Simulation summary

Q: What does DFT (r2SCAN) give for RbY$_2$CuS$_4$ (Cmcm, #63)?
A: The isotopically pure average lattice thermal conductivity at 300 K (r2SCAN, BTE) is 3.21 W m⁻¹ K⁻¹ and the r2SCAN BTE 4ph share of heat-carrying phonon scattering at T = 300 K is 10 %.

Q: What does DFT (r2SCAN) give for BaY2PdO5 (P4/mbm)?
A: The isotopically pure average lattice thermal conductivity at 300 K (r2SCAN, BTE) is 3.23 W m⁻¹ K⁻¹ and the r2SCAN BTE 4ph share of heat-carrying phonon scattering at T = 300 K is 10 %.